{"compound": "CrTi3(PO4)6", "space_group": "R3", "method": "r2SCAN", "aa component of the lattice thermal conductivity tensor at 300 K (BTE with r2SCAN force constants) [W/mK]": 1.39, "κL along b at 300 K (r2SCAN, phonon BTE) [W/mK]": 1.39, "c-axis κ_lat at 300 K from first-principles Boltzmann transport (r²SCAN) [W/mK]": 1.32, "Λ50 at 300 K (phonon BTE, r2SCAN) [nm]": 1.1, "isotope-pure κph at T = 300 K, averaged over directions (BTE, r2SCAN) [W/mK]": 1.37, "4-phonon to total scattering rate ratio for heat-carrying modes (phonon BTE, r2SCAN, 300 K) [%]": 27.4}
{"compound": "Ta2NiBe3", "space_group": "R-3m", "system": "(01-15) surface", "method": "r2SCAN", "surface energy γ [J/m^2]": 2.74}
{"compound": "AgCu2Sc3Se6", "space_group": "P31m", "system": "(11-21) surface", "method": "r2SCAN", "surface energy γ [J/m^2]": 0.42}
{"compound": "ZnBeGeSiN4", "space_group": "I-4", "method": "r2SCAN", "average volume per atom [Å3/atom]": 9.7}